* La3Ni4Si2 [No. 12]: SevenNet-0 (machine-learned potential) B_0 65 GPa
* Lu2S2Te [No. 71], (010)-oriented surface, film thickness 13.1 Å: LDA E_vac − E_VBM 5.7 eV
* Zr4SeS7 [R3m]: PET-OMAD-S (machine-learned potential) polycrystalline shear modulus in the Voigt-Reuss-Hill approximation 26.89 GPa, polycrystalline Young's modulus (Hill) 66.31 GPa, max. Γ phonon freq. (computed cell) 325.1 cm⁻¹, enthalpy of mixing ΔH_mix from the Fd-3m end members ZrS2 and ZrSe2 -0.667 meV atom⁻¹, Poisson's ratio (Voigt–Reuss–Hill average) 0.233, polycrystalline longitudinal sound velocity 4.366 km s⁻¹
* AlGaS4Zn [No. 82], substitutional Cd on the Zn site, 1 of 5 replaced: HISS calculated maximum gap around the Fermi energy 4.635 eV, calculated HOMO-LUMO energy gap ΔE_HL 4.635 eV
* Al2Te2ClBr [Cm], neutral Br interstitial, 36-atom cell, from the pure elements: HSE06+D3(BJ) (remark: doubtful: it includes the strain energy of another functional's geometry) E_f 0.4 eV
* Al3NP2 [No. 115], substitutional O on the P site (site 3 of 3), 1 of 16 replaced: PBEsol calculated HOMO-LUMO energy gap ΔE_HL 0.000 eV
* AgNiZn4 [No. 12], (100)-oriented surface, film thickness 4.3 Å: PBEsol calculated electronic band gap 0.0 eV
* AgMnO4 [No. 14], (010)-oriented surface, film thickness 12.5 Å: HSE06 calculated minimum vertical band gap 2.235 eV
* S3SeSnZr [No. 8]: PBEsol N(E) within ~0.4 eV of E_F 0.202 states/eV per atom
* Ag7Cu2 [No. 2]: EAM (force field) cell volume per atom 16 A^3/atom
* Mo3TiV8 [No. 156], substitutional Pb on the Mo site (next to 3 Mo, 1 Ti and 12 V), 1 of 9 replaced: SevenNet-l3i5 (machine-learned potential) substitution energy E_sub 1.2 eV
* B20 AlPd, substitutional Sn on the Al site, 1 of 16 replaced: PBEsol (remark: doubtful) substitution energy E_sub 0.9 eV